Calculated properties

## Cs4NaPu3O12 (space group Im-3m)
r2SCAN results
valence-band effective DOS at room temperature: 1.5e+20 cm^-3
energy offset ΔE to the next same-spin valence band: 0.11 eV
energy offset to the valence-band maximum of the other spin channel: 0.65 eV

## monoclinic CsFe₂KS₄ (space group C2)
r2SCAN+rVV10 results
valence-band effective DOS at room temperature: 4e+19 cm^-3
energy offset ΔE to the next same-spin valence band: 0.13 eV
energy offset to the valence-band maximum of the other spin channel: 0.06 eV

## orthorhombic MgMn₂O₉P₂ (space group Pnma)
r2SCAN+U results
valence-band effective DOS at room temperature: 2.5e+20 cm^-3
energy offset ΔE to the next same-spin valence band: 0.00 eV
energy offset to the valence-band maximum of the other spin channel: 1.14 eV

## monoclinic Cl₈CuMg₃ (space group C2/m)
r2SCAN+rVV10 results
valence-band effective DOS at room temperature: 1.9e+20 cm^-3
energy offset ΔE to the next same-spin valence band: 0.24 eV

## Cr4OF11 (space group P1)
r2SCAN+U results
valence-band effective DOS at room temperature: 1.4e+21 cm^-3
energy offset ΔE to the next same-spin valence band: 0.22 eV
energy offset to the valence-band maximum of the other spin channel: 2.05 eV

## rhombohedral Cl₁₂PtSc₇ (space group R3̄)
r2SCAN results
valence-band effective DOS at room temperature: 3.7e+20 cm^-3
energy offset ΔE to the next same-spin valence band: 0.25 eV
energy offset to the valence-band maximum of the other spin channel: 0.31 eV

## monoclinic Li₂MnS₆Ti₂ (space group C2/m)
r2SCAN results
valence-band effective DOS at room temperature: 8.5e+19 cm^-3
energy offset ΔE to the next same-spin valence band: 0.35 eV
energy offset to the valence-band maximum of the other spin channel: 0.69 eV

## rhombohedral CrF₆In (space group R3̄)
r2SCAN+U results
valence-band effective DOS at room temperature: 7.3e+20 cm^-3
energy offset ΔE to the next same-spin valence band: 0.03 eV
energy offset to the valence-band maximum of the other spin channel: 2.25 eV

## monoclinic B₃Ca₄O₁₀Yb (space group Cm)
r2SCAN results
valence-band effective DOS at room temperature: 4.6e+20 cm^-3
energy offset ΔE to the next same-spin valence band: 0.21 eV
energy offset to the valence-band maximum of the other spin channel: 0.38 eV

## monoclinic CaO₁₃P₃Ti₃ (space group P2₁/m)
r2SCAN+U results
valence-band effective DOS at room temperature: 3.1e+20 cm^-3
energy offset ΔE to the next same-spin valence band: 0.01 eV
energy offset to the valence-band maximum of the other spin channel: 0.13 eV

## monoclinic C₁₃H₉CoN₅O₅ (space group C2/c)
r2SCAN+rVV10 results
valence-band effective DOS at room temperature: 8e+20 cm^-3
energy offset ΔE to the next same-spin valence band: 0.00 eV
energy offset to the valence-band maximum of the other spin channel: 0.18 eV

## monoclinic NpS₆Sc₃ (space group P2₁/m)
r2SCAN results
valence-band effective DOS at room temperature: 4.6e+19 cm^-3
energy offset ΔE to the next same-spin valence band: 0.04 eV
energy offset to the valence-band maximum of the other spin channel: 0.73 eV